Calculated properties

At the DFT-r2SCAN level, SrAg2GaSn (space group No. 107) shows a cell parameter a of 4.659 Å and a c lattice constant of 10.89 Å.

According to PET-OMat-S (machine-learned potential), Bi substituting for Te (site 2 of 2) in W2S2SeTe (space group P3m1) (1 in 6) (remark: doubtful: it includes the strain energy of another functional's geometry) has a ΔE_sub of 1.11 eV.

At the r²SCAN+D3(BJ) level, Sb substituting for Sn in PdAuSn4 (space group P4/mmm) (1 in 16) shows an average DOS within approximately ±0.4 eV of the Fermi level of 0.410 states/eV per atom.

According to HSE12s, a (010) slab of Fe9Ge (space group No. 12) (6.0 Å thin film) (remark: doubtful: it includes the strain energy of another functional's geometry) has a surface energy of 1.58 J m-2.

According to DFT-HSE06, a (11-20) thin film of AgCu2 (approximately 8 Å thick, {211} in cubic notation, with aluminum replacing the outermost silver) (remark: doubtful) has a workfunction of 4.24 eV.

According to PET-OMat-S+D3(BJ) (machine-learned potential), the (100) surface of perovskite SrHfS3 (space group Pnma) (14.1 Å film) has a surface energy of 0.81 J m-2.

According to r²SCAN+rVV10, ScMoO2 (space group No. 166) has an average DOS within approximately ±0.2 eV of the Fermi level of 0.472 states/eV per atom and a mean magnitude of the group velocity on the Fermi surface of 4.723 10⁵ m/s.

At the PET-OMat-S (machine-learned potential) level, Sc3Rh2 (space group No. 164) shows a G_VRH of 27.06 GPa, a Hill-averaged Young's modulus of 74.61 GPa, an elastic constant C11 of 140.3 GPa, an elastic constant C12 of 83.19 GPa, an elastic constant C13 of 87.11 GPa and an elastic constant C33 of 125.1 GPa.

According to MACE-MPA-0 (machine-learned potential), the neutral Cd vacancy in Sr2CdO3 (space group No. 44) (30-atom supercell, referenced to the pure elements) has an E_form of 2.58 eV.

According to DFT-r2SCAN, a (100) slab of tantalum diboride (space group No. 141) (9.5 Å thin film) has an average DOS within approximately ±0.2 eV of the Fermi level of 0.217 states/eV per atom.

At the PET-MAD-S 1.6 (machine-learned potential) level, Zr4SnC2Se (space group No. 187) (remark: without LO-TO splitting) shows an ω_max(Γ) of 538 1/cm.

At the DFT-PBEsol level, Zr6GeBi2 (space group No. 189) shows a softest optical mode frequency at q = 0 (negative if unstable) of 74.01 1/cm.